r2SCAN+D3(BJ) predicts that the point defect Rh_Si (site 3 of 3) in HP2-SiS2 (#14) (1/12 substitution) has a net spin magnetisation per cell of 1 μ_B and a largest atomic spin magnetic moment of 0.454 μ_B.

TASK gives Mn substituting for Si (site 1 of 3) in SiGe (P63mc) (1 in 18) (remark: doubtful: the moment doesn't fit the electron count, so bands are partly filled on this k-mesh) a net spin magnetisation per cell of 3.447 μ_B and a largest atomic spin magnetic moment of 3.893 μ_B.

MGGAC gives the point defect Mn_Mg in post-perovskite MgGeO3 (1/6 substitution) a net spin magnetisation per cell of 4.998 μ_B and a largest atomic spin magnetic moment of 4.563 μ_B.

DFT-PBEsol gives the point defect Ti_Fe in monoclinic FeAsO4 (1/8 substitution) (remark: not the ground state) a net spin magnetisation per cell of 34 μ_B and a largest atomic spin magnetic moment of 3.759 μ_B.

BLYP gives a neutral Bi interstitial in NaGeBiTe3 (P3m1) (24-atom cell) (remark: doubtful) a net spin magnetisation per cell of 0.001 μ_B and a largest atomic spin magnetic moment of 0.000 μ_B.

DFT-PBEsol predicts that Mg-site vanadium in wurtzite MgTe (1/18 substitution) has a net spin magnetisation per cell of 3 μ_B and a largest atomic spin magnetic moment of 2.582 μ_B.

PBEsol+SOC predicts that the point defect Fe_Ir (site 1 of 2) in SrIr2P2 (strontium iridium phosphide) (#145) (1/18 substitution) has a net spin magnetisation per cell of 0.916 μ_B, a largest atomic spin magnetic moment of 0.820 μ_B and a largest orbital moment magnitude on any atom of 0.026 μ_B.

r2SCAN+rVV10 predicts that the point defect I_Br (site 1 of 2) in Na2PbMnBr6 (sodium lead manganese bromide) (#146) (1/18 substitution) has a net spin magnetisation per cell of 15 μ_B and a largest atomic spin magnetic moment of 4.599 μ_B.

DFT-r2SCAN predicts that Fe substituting for Al in chalcopyrite AgAlS2 (I-42d) (10% Fe) has a net spin magnetisation per cell of 5 μ_B and a largest atomic spin magnetic moment of 3.685 μ_B.

DFT-r2SCAN gives K substituting for Sr (8-fold site) in Sr3SiO5 (I4/mcm) (1 in 12) a net spin magnetisation per cell of 1 μ_B and a largest atomic spin magnetic moment of 0.336 μ_B.

DFT-r2SCAN gives the point defect V_F^0 (site 3 of 6) in a sheet of ZnBi2F12 (zinc bismuth fluoride) (30-atom supercell) (remark: doubtful) a net spin magnetisation per cell of 1 μ_B.

PBEsol+D3(BJ) gives a neutral B vacancy in BaBiBO4 (P-1) (28-atom cell) a net spin magnetisation per cell of 1 μ_B and a largest atomic spin magnetic moment of 0.495 μ_B.

M06-SX gives S substituting for O (site 2 of 2) in CrO2 (Pnma) (6.25% S) a net spin magnetisation per cell of 16 μ_B and a largest atomic spin magnetic moment of 2.658 μ_B.

PBEsol+U gives the point defect Cl_O (4-fold site) in BaTiAs2O8 (#147) (1/24 substitution) a net spin magnetisation per cell of 1 μ_B and a largest atomic spin magnetic moment of 0.279 μ_B.

DFT-PBEsol predicts that a neutral Ge vacancy (next to 2 Ge and 2 Si) in GeSi2 (P21/m) (48-atom cell) (remark: doubtful) has a net spin magnetisation per cell of 0.250 μ_B and a largest atomic spin magnetic moment of 0.034 μ_B.

vdW-DF predicts that the point defect V_Ga^0 (site 2 of 3) in ordered Ga0.75Al0.25N (#160) (32-atom supercell) has a net spin magnetisation per cell of 3 μ_B and a largest atomic spin magnetic moment of 0.755 μ_B.

RS-DDH predicts that the point defect Cd_Au in Rb4Au2SbBi (#38) (1/8 substitution) (remark: doubtful) has a net spin magnetisation per cell of 1 μ_B.

rMS-RPBEl gives the point defect Te_Pd^0 (site 3 of 5) in CrPd14Te (chromium palladium telluride) (#123) (32-atom supercell) (remark: doubtful) a net spin magnetisation per cell of 6.246 μ_B.

DFT-r2SCAN gives the point defect V_O^0 (site 3 of 3) in Ba2LaNbO6 (barium lanthanum niobium oxide) (#14) (40-atom supercell) (remark: doubtful: the moment doesn't fit the electron count, so bands are partly filled on this k-mesh) a net spin magnetisation per cell of 1.022 μ_B and a largest atomic spin magnetic moment of 0.112 μ_B.

DFT-r2SCAN predicts that the point defect Re_Si in orthorhombic BeSiN2 (#33) (1/8 substitution) has a net spin magnetisation per cell of 1 μ_B.

DFT-r2SCAN predicts that P substituting for Se (site 2 of 6) in Mg3CdZn2Se6 (Cm) (1 in 18) has a net spin magnetisation per cell of 1 μ_B and a largest atomic spin magnetic moment of 0.352 μ_B.

DFT (LDA) predicts that Mg2Ag4Ga2OF13 (P1) (close pair) has a net spin magnetisation per cell of 2 μ_B and a largest atomic spin magnetic moment of 0.552 μ_B.

r2SCAN+D3(BJ) gives the point defect P_Se (site 4 of 4) in Ga3Se2S (#156) (1/12 substitution) (remark: doubtful) a net spin magnetisation per cell of 0.125 μ_B and a largest atomic spin magnetic moment of 0.039 μ_B.

r2SCAN+D3(BJ) predicts that Sb substituting for Si (site 2 of 2) in SiO2 (Cc) (1 in 12) has a net spin magnetisation per cell of 1 μ_B and a largest atomic spin magnetic moment of 0.203 μ_B.

mBJ gives the point defect H_i^0 in KNa2YI6 (potassium sodium yttrium iodide) (#146) (30-atom supercell) a net spin magnetisation per cell of 1 μ_B and a largest atomic spin magnetic moment of 0.275 μ_B.

DFT-r2SCAN predicts that the point defect V_Pd^0 in Mn2Pt9Pd intermetallic (#123) (48-atom supercell) (remark: doubtful) has a net spin magnetisation per cell of 39.16 μ_B.

r2SCAN+D3(BJ) predicts that a neutral Mg vacancy in BaMgS2O8 (R-3) (48-atom cell) has a net spin magnetisation per cell of 2 μ_B and a largest atomic spin magnetic moment of 0.104 μ_B.

r2SCAN+D4 gives the point defect V_Cu^0 (2-fold site) in Cu4In3AlO8 (copper indium aluminum oxide) (#12) (32-atom supercell) a net spin magnetisation per cell of 1 μ_B and a largest atomic spin magnetic moment of 0.150 μ_B.

DFT-r2SCAN gives Sc substituting for Ca in CaCuF5 (C2/c) (1 in 4) (remark: not the ground state) a net spin magnetisation per cell of 7 μ_B and a largest atomic spin magnetic moment of 1.174 μ_B.

DFT (LDA) gives the point defect V_In^0 (site 2 of 2) in ordered In0.6Al0.4N (#44) (30-atom supercell) a net spin magnetisation per cell of 2.998 μ_B and a largest atomic spin magnetic moment of 0.646 μ_B.

DFT-r2SCAN gives the point defect P_O (next to 4 Gd) in pyrochlore Gd2Ti2O7 (1/28 substitution) a net spin magnetisation per cell of 57 μ_B and a largest atomic spin magnetic moment of 6.928 μ_B.

vdW-DF gives Ti substituting for Y (9-fold site) in Y2I3 (C2/m) (1 in 12) a net spin magnetisation per cell of 1 μ_B and a largest atomic spin magnetic moment of 1.507 μ_B.